DFT results

ωB97X-D3(BJ) predicts that gaseous SiClBrI2⁻ (doublet, anion of: bromochlorodiiodosilane) has a I-Si-I angle of 147 degrees.